Calculated properties

(010)-oriented Cd4HgS3Se2 surface (#160), 8.4 Å film by HSE12s -> valence band maximum below the vacuum level 6.48 eV